Calculated properties

At the HSE06 hybrid DFT level, B on C's site next to interstitial F in 4H-SiC in P63mc (4H polytype, charge -1, spin 1/2, on the quasi-cubic site of C, about Cs symmetry, nucleus: C with 4 Si at 1.86 to 1.93 Å, 4.49 Å from the atom with the most spin) (remark: this charge is never the stable one) shows a smallest-magnitude principal component of the carbon-13 HFC tensor of 2.19 MHz, an A(¹³C) principal value (second largest in magnitude) of 2.20 MHz, a ¹³C hyperfine principal value Azz (largest in magnitude) of 7.30 MHz and a part of the ¹³C hyperfine constant a_iso due to core-electron spin polarization of -1.61 MHz. At the HSE06 hybrid DFT level, an Ir substitutional (Ir_C) in cubic diamond (C) (charge 0, spin 1/2, about C3v symmetry, nucleus: C with 4 C at 1.51 to 1.55 Å, 3.83 Å from the atom with the most spin, mean of 3 alike) shows a smallest-magnitude principal component of the carbon-13 HFC tensor of 33.0 MHz, an A(¹³C) principal value (second largest in magnitude) of 33.0 MHz, a ¹³C hyperfine principal value Azz (largest in magnitude) of 41.4 MHz and a part of the ¹³C hyperfine constant a_iso due to core-electron spin polarization of -2.12 MHz.